At the LDA level, In9AlGa2N12 (P31m, #157) shows an alloy formation enthalpy from the P3m1 parent compounds In3AlN4 and In3GaN4 of -0.836 meV per atom.